DFT results

When ordered ZnSnSb0.5P1.5 (Pmm2) is calculated with HSE06 with spin-orbit coupling, the uniaxial spin fraction at the CB edge (HSE06) is 90 %, the HSE06 spin splitting at the conduction band minimum is 0.000 meV, the E_g (HSE06+SOC) is 0.44 eV, the uniaxial share of the spin texture around the valence band maximum, calculated with HSE06 is 65 %, the HSE06 spin splitting at the valence band maximum is 0.000 meV and the Rashba spin-orbit coupling parameter at the bottom of the conduction band in HSE06 is 0.13 eV Å.